Na2H6PtO6 (P-3), 2D sheet, layer number N = 1 | vdW-DF-cx | cleavage energy 0.76 J/m²
ScSbSe2Te (Cm), 2D sheet, 2 layers thick | r²SCAN+rVV10 | cleavage energy 0.31 J/m²
platinum disulfide (R-3m), 2D sheet, 3 layers thick | rev-vdW-DF2 | cleavage energy 0.36 J/m²
As2Se3 (C2/m), sheet, 1 layer | r²SCAN+D3(BJ) | cleavage energy 0.40 J/m²
cadmium iodide (P-3m1), 2D sheet, 2 layers thick | r²SCAN+D3(BJ) | cleavage energy 0.20 J/m²
HgB2C8N8 (P-3m1), 2D sheet, 2 layers thick | rVV10 | cleavage energy 0.41 J/m²
Sn2Mo2S5Se3 (Cm), sheet, 1 layer | PET-MAD-S 1.6+D3(BJ) (machine-learned potential) | cleavage energy 0.36 J/m²
HfZrS2Se2 (C2/m), 2D sheet, 2 layers thick | r²SCAN+rVV10 | cleavage energy 0.31 J/m²